DFT results

Crystal & Symmetry & Case & Method & Result \\
\hline
Mn2TaSe6 & C2/m & (20-1) surface & r2SCAN+rVV10 & surface energy 0.18 J/m² \\
trigonal BaTiTeO$_{6}$ & P312, #149 & - & DFT-r2SCAN & formation energy -2.45 eV per atom \\
orthorhombic Nb$_{3}$GaC & Cmcm, #63 & - & DFT-r2SCAN & bulk modulus 209 GPa \\
trigonal Zr$_{6}$ON$_{2}$ & P$\bar{3}$1m, #162 & - & r2SCAN+rVV10 & net magnetic moment 0.00 μB per atom \\